DFT results

Q: What does TASK give for interstitial H near the SiO₂/4H-SiC interfaces on both polar faces (1.0 Å into the 4H-SiC from interface 1, the Si face, (0001), of 4H-SiC against SiO2, bonded to 1 C + 1 Si at charge +1, bonded to 3 Si at charge -1) (remark: one site in one model; shallow levels aren't counted; its depth differs with its charge)?
A: The equilibrium charge state for EF = E_VBM of 4H-SiC is 1 e and the equilibrium defect charge with EF aligned to the bottom of the conduction band of 4H-SiC is -1 e.